Formula  Space group  Method  ν<sub>NQR</sub>(⁷⁵As) [MHz]
AcAsTe  P2<sub>1</sub>/m, no. 11  r²SCAN+D4  132.4